With DFT (PBEsol), we obtain for CaFe$_{2}$SiP (space group I4mm, #107) a heat of formation of -0.76 eV/atom.